First-principles data

tetragonal SrZn11 [I41/amd, tetragonal], (110) face, terminated by SrZn over 2 Zn and, on the other side, terminated by 2 Zn over 2 Zn and 2 Zn
functional: r²SCAN
γ_avg: 1.09 J/m^2
mean direction-averaged surface stress (tensile positive): 1.0 N/m

niobium gallium carbide MAX phase [P63/mmc, hexagonal], (10-10) face, terminated by 2 C over Nb2Ga and, on the other side, terminated by Nb2Ga over Nb2Ga
functional: r²SCAN
γ_avg: 2.68 J/m^2
mean direction-averaged surface stress (tensile positive): 0.9 N/m

tetragonal Sr2FeSbO6 [I4/m, tetragonal], (110) face, terminated by Sr2O2 over O and, on the other side, terminated by O over FeSbO2
functional: r2SCAN+U
γ_avg: 1.30 J/m^2
filled surface-state level above Ev: 0.23 eV
bulk CBM minus lowest unoccupied surface-state energy: 0.80 eV
mean direction-averaged surface stress (tensile positive): 2.0 N/m

tetragonal Sc5Rh4Si10 [P4/mbm, tetragonal], (221) face, terminated by half a layer of Si over Sc and, on the other side, terminated by half a layer of Si over ScSi4
functional: r²SCAN
γ_avg: 1.54 J/m^2
mean direction-averaged surface stress (tensile positive): 1.1 N/m

monoclinic Ca3NbO6 [P21/c, monoclinic], (001) face, terminated by half a layer of O over O and CaNb and, on the other side, terminated by half a layer of O over O and Ca
functional: r²SCAN
γ_avg: 0.53 J/m^2
mean direction-averaged surface stress (tensile positive): 0.7 N/m

MnN [F-43m], (100) surface, ending in half a plane of N over Mn, pattern: 2 of 2 that end so
functional: r²SCAN
γ_avg: 2.04 J/m^2
mean direction-averaged surface stress (tensile positive): -0.9 N/m

tetragonal niobium phosphide [I41md, tetragonal], (101) face, terminated by half a layer of P over Nb and, on the other side, terminated by half a layer of P over P and Nb
functional: r²SCAN
γ_avg: 2.42 J/m^2
mean direction-averaged surface stress (tensile positive): 1.3 N/m

tetragonal Sc2AuZn [P4/mmm, tetragonal], (110) face, terminated by AuZn over 2 Sc and, on the other side, terminated by 2 Sc over AuZn
functional: r²SCAN
γ_avg: 1.67 J/m^2
mean direction-averaged surface stress (tensile positive): 0.6 N/m